Simulation summary

Task: estimate the GGA-PBEsol result for SnGeSi6 (Pmm2) (at 4 GPa) (remark: doubtful: the gap is so narrow that the bands may be crossed or inverted).
Answer: calculated band gap 0.07 eV

Q: What does GGA-PBEsol give for trigonal TiSi2C3 (P3m1) (-3% strain along [0001], no Poisson relaxation)?
A: The energy relative to the unstrained cell is 13.97 meV/atom and the uniaxial stress, positive in tension is -13.35 GPa.

Q: What does HSE give for hexagonal In3AlO6 (P-6m2) (uniaxial strain ∥ [11-20]: -0.8%)?
A: The calculated smallest direct gap is 3.253 eV, the energy relative to the unstrained cell is 0.438 meV/atom and the uniaxial stress, positive in tension is -1.311 GPa.

Q: What does GGA-PBEsol give for trigonal Fe2Co3Ge (P-3m1) (-3% strain along [0001], no Poisson relaxation) (remark: without LO-TO splitting)?
A: The highest zone-center phonon frequency is 306 cm-1.

Q: What does WC give for BaMg3Te4 (Pm-3m) (remark: doubtful: the cell and its end members may not have kept one structure)?
A: The energy of mixing from BaTe and MgTe in the Fm-3m structure is 204.1 meV/atom.

Task: estimate the GGA-PBEsol result for orthorhombic TaW3Mo2 (Cmm2).
Answer: lowest optical phonon at the zone centre (negative if imaginary) 65.41 cm⁻¹, electron-phonon coupling constant λ 0.268 and electrons' mean free path at 300 K 16.39 nm

Task: estimate the GGA-PBEsol result for tetragonal K2NiBr5 (I4mm).
Answer: formation energy -1.15 eV/atom

Q: What does PET-OMAD-S (machine-learned potential) give for cubic Sr3SnSe4 (Pm-3m) (remark: doubtful: the cell and its end members may not have kept one structure)?
A: The energy of mixing from SnSe and SrSe in the Fm-3m structure is 2.239 meV/atom.